Compound, Case, Functional, Calculated widest gap near the Fermi level [eV], Calculated gap between filled and empty levels [eV]
inverse perovskite rubidium auride oxide, "Cd substituting for Au, substitution level 1/7", hybrid DFT (HSE06), 0.844, 0.000